With r2SCAN+rVV10, we obtain for the thallium yttrium bismuth sulfide Tl4Y3BiS8 in R-3m an electron density-of-states effective mass of 0.68 m_0, an effective density of states in the conduction band at 300 K of 1.4e+19 per cm³, a ΔE to next CB of 0.00 eV, an effective mass of a hole (m*_h) of 0.40 m_0, a m*_DOS,h of 0.42 m_0 and an effective density of states in the valence band at 300 K of 6.9e+18 per cm³.